{"compound": "bixbyite In2O3", "system": "magnesium–tin defect pair (Mg_In–Sn_In), charge-state-specific ground-state geometry", "method": "DFT-r2SCAN", "remark": "not checked against measurements", "relaxation volume in charge state 0 [Å3]": -6.7, "minimum dE_f/dε over defect orientations for biaxial tensile strain in the (001) plane, charge state 0 [meV/%]": 71, "(dE_f/dε_∥)_max over orientations, (001) biaxial strain, tension positive, q = 0 [meV/%]": 71, "strain derivative of the defect formation energy for uniaxial stress along [110] (tensile strain positive), charge state 0, minimum over defect orientations [meV/%]": 10, "strain sensitivity of the defect formation energy under [110] uniaxial tensile stress, signed maximum over orientations (q = 0) [meV/%]": 38}
{"compound": "otherwise H-covered Si(001)-2×1", "system": "band of the antisymmetric deformation of GeH3 bonded to Sn (mixed with the antisymmetric deformation of GeH3 bonded to Si; 2 modes per cell) at the reacting site after the step Ge2H6(g) → GeH3* + GeH3* (at the two atoms of one dimer (bare Si and bare Sn)), 2.4 nm² cell", "method": "rev-vdW-DF2", "remark": "not checked against measurements; the product may have lower forms", "infrared intensity per cell for polarization perpendicular to the surface [km/mol]": 3.8}
{"compound": "single-layer WSe2 nanosheet", "system": "one impact of a neutral 25 eV Ar atom, incidence 0° from the normal, target 0.1 Å from the outermost atom, Se, straight path 0.10 Å from Se at the top and 1.81 Å from W located 1.7 Å below the top, T_slab = 0 K, at the projectile's maximum-force instant", "method": "PBEsol on r²SCAN geometries", "remark": "not checked against measurements; one trajectory, not a mean", "E_pot − E_pot(slab at rest, projectile at ∞) [eV]": 16.61}
{"compound": "HfO2 on Ge(001)", "system": "Hf atom (bonded to 6 O at 1.95 to 2.40 Å and 1 F at 2.43 Å; bonded to the added F; 2.2 Å into the amorphous HfO2 from the interface) at a Ge dangling bond (backed by three Ge) with added F (charge 0; at the interface) in a stack", "method": "DFT-HSE06", "remark": "one small model of the interface", "q_Hf (IAO, ground state) [e]": 1.60}